fluorinated monoclinic HfO2(-111) surface (18.3 F/nm²), F atom (bonded to Xe) of intact adsorbed XeF2, θ = 0.76 nm⁻²; HSE06 ΔSCF on r2SCAN+rVV10 geometries (remark: not checked against measurements; the surface is metastable, as it has a lower form; a bond of the surface opens; less sure, as electrons probably drifted into a level that the hole pulls down); F 1s core-electron binding energy shift (ΔCEBE) relative to F bound to Xe in an isolated XeF2 molecule: 1.14 eV